Compound, Symmetry, Functional, Remark, Enthalpy of formation [eV per atom]
WZnAl2, I-4m2, GGA-PBEsol, -, -0.1
Ba2Zn2GeSn, P-6m2, LAK, doubtful: it includes the strain energy of another functional's geometry, -0.5
TiCr2Ag9, P4/mmm, optPBE-vdW, doubtful: it includes the strain energy of another functional's geometry, 0.3
In4GaAsSb4, Imm2, DFT-LDA, doubtful: it includes the strain energy of another functional's geometry, -0.1
TaCoPd6, "P-6m2, #187", GGA-PBEsol, -, -0.2
SmMn2Sn2, I4/mmm, SevenNet-0 (machine-learned potential), not the ground state, -0.2
Hf4VC2N3, "I4mm, #107", r2SCAN meta-GGA, -, -1.5
LaTiP2, "R-3m, #166", RPA@r²SCAN, -, -1.3
YAgPb, "P6_3/mmc, #194", HSE06 hybrid DFT, -, -0.5
SrCaMn8As4, P2/m, GGA-PBEsol, doubtful, -0.4
Zr2Nb2C3, "C2/m, #12", SG4, doubtful: it includes the strain energy of another functional's geometry, -0.8
Zn5In2O8, I-4m2, GGA-PBEsol, -, -1.4
NbRuFeIn, F-43m, GGA-PBEsol, -, -0.1
Co6TaSi4, P-6m2, RPA@r²SCAN, doubtful: it includes the strain energy of another functional's geometry, -0.3
Hf3CrSe8, "P-3m1, #164", rev-vdW-DF2, -, -1.1
CrPt2Al, "P4/mmm, #123", r2SCAN meta-GGA, -, -0.7
Co3P2O8, "P-1, #2", r2SCAN meta-GGA, -, -1.9
U2Cu2In, "P4/mbm, #127", DFT-LDA, not the ground state; doubtful: it includes the strain energy of another functional's geometry, 0.4
MoPd3Te2Se6, "P1, #1", r2SCAN meta-GGA, -, -0.3
C6H12N2O4, "P-1, #2", PBEsol+D3, doubtful: it includes the strain energy of another functional's geometry, -0.6
Ag5Cu3, "P2/m, #10", AM05, doubtful: it includes the strain energy of another functional's geometry, 0.1
Fe3Co2Pt, "P-3m1, #164", GGA-PBEsol, -, 0.0
Pb5CdSe3Te3, "P3m1, #156", r2SCAN meta-GGA, -, -0.6
WPt2S3Se3, "Cm, #8", r²SCAN-L, doubtful: it includes the strain energy of another functional's geometry, -0.3
Ga2Se2Te, R3m, DFT-LDA, -, -0.4
Co2ZrSi2, "I4/mmm, #139", PET-OMat-S (machine-learned potential), -, -0.8
MoCo3Pt4, "I4/mmm, #139", PET-OMat-S (machine-learned potential), -, -0.1
ordered BeZnS1.5Se0.5, "P3m1, #156", PET-MAD-S 1.6 (machine-learned potential), -, -1.0
HfZr7C4As, R3m, MS-PBEl, -, -0.8
MgYPd, Pnma, PET-OMat-S (machine-learned potential), -, -0.7
ordered Mg0.2Zn0.8S0.8Se0.2, "Imm2, #44", DFT-LDA, doubtful: it includes the strain energy of another functional's geometry, -1.0
Ti3TaC2N2, "R-3m, #166", SG4, doubtful: it includes the strain energy of another functional's geometry, -1.3